When NbV4W5 (space group P4/mmm, no. 123) is calculated with DFT-r2SCAN, the bulk modulus B is 254 GPa.
When AgCa3Pd3 (space group Cmcm, no. 63) is calculated with DFT-r2SCAN, the unscreened Drude plasma frequency ħω_p is 3.72 eV, the lowest principal unscreened plasma frequency is 3.57 eV, the energy of the lowest plasmon mode is 8.95 eV, the LSPR quality factor −ε′/ε″ (λ = 633 nm) is 0.37, the solar energy absorption of an opaque layer is 42 % and the VLT (10 nm film) is 40 %.
We ran DFT-r2SCAN on B2H8Yb (space group P42/m, no. 84) and found that its m_h* along c is 26 m_e.
We ran DFT-r2SCAN on LaPd2Sb2Zr (space group P-3m1, no. 164) and found that its average La Bader charge is 1.50 e, its average Zr Bader charge is 1.53 e, its average Pd Bader charge is -0.82 e and its average Sb Bader charge is -0.70 e.
We ran DFT-r2SCAN on AcO6RhTc (space group P312, no. 149) and found that its Néel temperature is 42 K, its MFA critical temperature T_c is 55 K, its paramagnetic Curie–Weiss temperature is 31 K, its width of the magnon spectrum is 37 meV, its maximum magnon velocity is 7.1 km/s and its minimum spin-wave velocity is 4.9 km/s.
We ran r2SCAN+U on CaNiNpO6 (space group C2/c) and found that its ΔH_f is -2.40 eV per atom.
When AuCu3 (space group Pmmn, no. 59) is calculated with DFT-r2SCAN, the imaginary part of the interband dielectric function at 0.5 eV is 82, the imaginary part of the interband dielectric function at 0.75 eV is 17, the imaginary part of the interband dielectric function at 1 eV is 6.7, the imaginary part of the interband dielectric function at 1.25 eV is 4.2, the imaginary part of the interband dielectric function at 1.5 eV is 4.6 and the imaginary part of the interband dielectric function at 2 eV is 12.
When MnCr2Ti3(PO4)6 (space group P1) is calculated with r2SCAN+U shifted to the HSE06 gap, the calculated onset energy in excess of the band gap E_g is 0.01 eV, the photon energy at which the direct absorption coefficient reaches 10 μm⁻¹ is 4.69 eV, the α_direct at λ = 589 nm is 4.8 per μm and the photovoltaic efficiency limit of a 0.5 μm film from direct optical transitions is 21.3 %.